Calculated properties

| compound | case | method | remark | result |
|---|---|---|---|---|
| one CH4 molecule on free-standing graphene with a 16-atom hole (four rings, fused as in pyrene) whose 10 rim atoms are replaced by O | - | RPBE-D3(0) on r2SCAN+rVV10 geometries | r2SCAN+rVV10 missed its lab check on the few such cases measured | energy of physisorption (negative if energetically favourable) -0.122 eV |
| one CO molecule on free-standing monolayer 1H-MoS2, one-ring hole (three Mo plus three S columns) | - | HSE06-D3(BJ) on r2SCAN+rVV10 geometries | r2SCAN+rVV10 missed its lab check on the few such cases measured; the empty sheet may be in a higher spin state; the molecule can also react with the sheet | energy of physisorption (negative if energetically favourable) -0.191 eV |
| clean InAs(001)-β2(2×4) | reaction GaCl(g) → GaCl* (adsorption of a growth species), 2.96 nm² supercell | HSE06-D3(BJ)//r2SCAN+rVV10 | not checked against measurements | adsorbate binding energy Eb (negative if bound) -1.57 eV |
| one O2 molecule on free-standing monolayer h-BN with a four-atom hole (one N and its three neighbours) whose 6 rim atoms each carry one H | - | RPBE-D3(0) on r2SCAN+rVV10 geometries | r2SCAN+rVV10 missed its lab check on the few such cases measured | energy of physisorption (negative if energetically favourable) -0.119 eV |